We ran r2SCAN+rVV10 on the (011̄1) facet of BiMg₃Sb [P3m1, #156] (terminated by Bi over Mg, from the bulk band edges) and found that its ionization potential (IP) is 4.8 eV.

When a randomly mixed alloy of ScGa₀.₅Si₀.₅ [Cmcm, #63] is calculated with r2SCAN meta-GGA, the volume is 19 Å³ per atom.

When the (10-10) surface of YPt2Sn [P63/mmc] (ending in 2 Sn over YPt2) is calculated with r2SCAN meta-GGA, the work function Φ is 4.4 eV.

When the (10-12) surface of LaSc(PO4)2 [P-3m1] (ending in O over PO3, from the bulk band edges) is calculated with r2SCAN meta-GGA, the EA is 3.1 eV.

When a Sn_In center in Mo₂InBi₃O₁₂ [C2/c, #15] (in the growth that favours it most) is calculated with r2SCAN with HSE06 band edges (remark: further charges may be stable), the E_form (E_F at midgap) is -0.51 eV.

When a random alloy of Cr0.25Mn0.75As [P63/mmc] is calculated with r2SCAN meta-GGA, the E_form is -0.4 eV atom⁻¹.

When a Cu_Ga center in Ga₃CuAs₂Se₂ [P4̄m2, #115] (site 1d at 0 0 0.5, in the growth that favours it most) is calculated with r2SCAN with HSE06 band edges (remark: further charges may be stable), the E_form (E_F at midgap) is 0.58 eV.

When a V_O center in InPrO₃ perovskite (site 8d at 0.2 0.56 0.69, in the growth that favours it most) is calculated with r2SCAN with HSE06 band edges (remark: further charges may be stable), the formation energy at the VBM for charge state +2 is -3.45 eV, the formation energy at the VBM for charge state +1 is -0.90 eV and the formation energy at the VBM for charge state 0 is 1.78 eV.

We ran r2SCAN+rVV10 on MnSe₂ [P3̄m1, #164] and found that its layer height h from lowest to highest nucleus is 2.80 Å, its monolayer strain on release from the crystal is -1.2 %, its interlayer d-spacing of the bulk is 5.64 Å and its min. interlayer contact length is 3.53 Å.

We ran r2SCAN with HSE06 band edges on a K_Ba center in ordered Ba₁.₅Ca₀.₅Si [Ibam, #72] (site 4a at 0 0 0.25, in the growth that favours it most) and found that its formation energy at the VBM for charge state 0 is 0.85 eV and its formation energy at the VBM for charge state -1 is 0.86 eV.

When the (110) facet of Ag₂GeO₃ [Cmc2₁, #36] (terminated by Ag over O) is calculated with r2SCAN meta-GGA, the surface energy σ is 0.6 J/m^2.

When a hole trapped by its own lattice distortion in NbLaBa₂O₆ [C2/m, #12] is calculated with r2SCAN meta-GGA, the self-trapping energy is 0.68 eV, the level position above the VBM is 2.08 eV and the strain energy of the distorted lattice is 1.40 eV.

When the S_O–N_O pair in low quartz (SiO₂) is calculated with HSE06 hybrid DFT (remark: the host may rearrange around N_O–S_O(+3); N_O–S_O(+3) may not be converged; another spin is within 0.1 eV), the net magnetic moment of the defect with charge +3 is 2 Bohr magnetons.

We ran r2SCAN meta-GGA on the (100) surface of W4Mo5 [I4/mmm] (ending in half a plane of Mo over W2Mo) and found that its azimuthally averaged tensile surface stress is 5.2 N/m.

When the (103) facet of Sn₂Ag₂Sr [I4/mmm, #139] (terminated by Ag over Sn) is calculated with r2SCAN meta-GGA, the work function Φ is 3.8 eV.

We ran HSE06 hybrid DFT on the Ti_Zr–Ge_Zr pair in m-ZrO₂ (remark: the host may rearrange around Ge_Zr–Ti_Zr(+2); shallow levels aren't counted) and found that its highest charge state in which the defect is stable is 2 e.